First-principles data

crystal  system  method  remark  minimum eigenvalue of the elastic dipole tensor P(q = -1), electron chemical potential at the VBM (positive for a defect that expands the host) [eV]  second-largest principal value of the elastic dipole tensor P_ij at q = -1 with the Fermi level at the valence band edge (positive sign for expansion) [eV]  largest principal value of the elastic dipole tensor in charge state -1 with the Fermi level at the VBM (positive for lattice expansion) [eV]
alpha-quartz silicon dioxide  aluminum-gallium pair (Al_Si–Ga_Si), lowest formation energy configuration for each q  r²SCAN  the supercell may bias an open shell's anisotropy; not checked against measurements  0.6  3.8  7.5